Computed values

| Crystal | Symmetry | System | Method | Result |
|---|---|---|---|---|
| Fe2Co4Si3Ge | Pmm2 | - | PBEsol | N(E) within ~0.4 eV of E_F 0.802 states/eV per atom; spin polarisation of the electronic states near the Fermi level -30.36 %; maximum atom-resolved spin moment 2.034 μB; alloy formation enthalpy from the Pmma parent compounds FeCo2Ge2 and FeCo2Si2 8.749 meV per atom |
| Ba2Sr3InGa5 | P-6m2 | neutral Ga vacancy (V_Ga) (3-fold site), 33-atom supercell | PBEsol | N(E) within ~0.4 eV of E_F 0.585 states/eV per atom |
| CaPd2Sn | Pna21 | - | BEEF-vdW | N(E) within ~0.4 eV of E_F 0.462 states/eV per atom |
| Ti2Co4Al3 | P-3m1 | neutral Co vacancy (V_Co) (14-fold site), 36-atom supercell | r2SCAN+rVV10 | N(E) within ~0.4 eV of E_F 0.445 states/eV per atom; spin polarisation of the electronic states near the Fermi level 25.61 %; total spin moment m_s of the cell 14.07 μB; maximum atom-resolved spin moment 1.346 μB |